r²SCAN on HSE06 geometries gives F on O's site next to a vacancy of Si in Si2N2O (Cmc21) (charge -2, spin 1/2, about C1 symmetry, nucleus: N with 3 Si at 1.72 to 1.76 Å, 2.63 Å from the atom with the most spin) a ¹⁴N NQCC of -2.06 MHz and a spin-up minus spin-down electron count in the atom's Voronoi cell of 0.051 electrons. HSE06 gives the V_N–C_Si center in β-Si3N4 (charge 0, spin 1/2, on the N site with 3 Si at a mean 1.73 Å, about Cs symmetry, nucleus: N with 1 C at 1.45 Å and 2 Si at 1.76 Å, 1.45 Å from the atom with the most spin) (remark: the sign means little, as η is near 1) a ¹⁴N NQCC of -3.21 MHz and an electric field gradient asymmetry parameter of 0.92. r²SCAN on HSE06 geometries predicts that the O_N defect in c-BN (charge 0, spin 1/2, about Td symmetry, nucleus: N with 4 B at 1.56 to 1.57 Å, 2.98 Å from the atom with the most spin, mean of 6 alike) (remark: this charge is never the stable one; may not be the lowest state of this charge; not fully relaxed; the cell is far too small for this state) has a ¹⁴N NQCC of -0.03 MHz and a spin-up minus spin-down electron count in the atom's Voronoi cell of 0.004 electrons. r²SCAN on HSE06 geometries predicts that the N_i–Al_Ga center in wurtzite GaN (charge +1, spin 1, about Cs symmetry, nucleus: N with 1 N at 1.26 Å and 2 Ga at 1.96 Å, part of the defect and with the most spin) has a ¹⁴N NQCC of 0.63 MHz and a spin-up minus spin-down electron count in the atom's Voronoi cell of 0.800 electrons. r²SCAN on HSE06 geometries gives the P_Al defect in 2H-AlN (charge -1, spin 1/2, about Cs symmetry, nucleus: N with 4 Al at 1.88 to 1.91 Å, 3.29 Å from the atom with the most spin, mean of 2 alike) (remark: this charge is never the stable one) a ¹⁴N NQCC of -0.15 MHz and a spin-up minus spin-down electron count in the atom's Voronoi cell of 0.017 electrons. r²SCAN on HSE06 geometries predicts that the N_O–N_O center in wurtzite ZnO (P63mc, hexagonal) (charge +1, spin 1/2, about C1 symmetry, nucleus: N with 1 N at 1.18 Å and 2 Zn at 2.10 to 2.11 Å, part of the defect, 1.18 Å from the atom with the most spin) (remark: this charge is never the stable one) has a ¹⁴N NQCC of 4.59 MHz and a spin-up minus spin-down electron count in the atom's Voronoi cell of 0.330 electrons. r²SCAN on HSE06 geometries gives the N_i–H_i center in m-HfO2 (charge -1, spin 1/2, about C1 symmetry, nucleus: N with 1 H at 1.01 Å and 3 Hf at 2.21 to 2.32 Å, part of the defect and with the most spin) (remark: this charge is never the stable one; the sign means little, as η is near 1) a ¹⁴N NQCC of -2.92 MHz.